First-principles data

When monoclinic Cl6 Cu2 Mn1 Rb2 (C2/m, monoclinic) is calculated with r2SCAN+U+rVV10, the largest on-site spin moment (sphere-integrated) is 4.46 μ_B.

When tetragonal Pt1 Rh2 Ru1 (P4/mmm, tetragonal) is calculated with r2SCAN, the plasma energy is 7.69 eV, the √⟨v_F²⟩ is 5.82 ×10⁵ m/s, the product of electrical resistivity ρ and carrier mean free path λ is 5.06 ×10⁻¹⁶ Ω m², the plasma frequency along the direction where it is lowest is 6.67 eV, the largest principal value of ωp is 8.15 eV and the ρ × λ (best axis) is 4.43 ×10⁻¹⁶ Ω m².